Calculated properties

| Formula | Symmetry | experiment | Method | Result |
|---|---|---|---|---|
| Sr2Mn3NiAs4 | C2/m, no. 12 | - | DFT-r2SCAN | volume 22 Å^3/atom |
| MnBi | P63/mmc | MnBi (NiAs type, P63/mmc): formation enthalpy -20.1 kJ/mol (298 K) | DFT-r2SCAN | ΔEf 0.0 eV/atom |